Computed values

(100) BrHK2O surface [P2_1/m, No. 11], O-terminated, with 2 K beneath by DFT-r2SCAN → vertical relaxation of surface oxygen (negative towards the centre of the slab) -0.05 angstrom
PrNi2In [Pmma], (001) surface, ending in In over Pr by DFT-r2SCAN → vertical relaxation of surface indium (negative towards the centre of the slab) -0.06 angstrom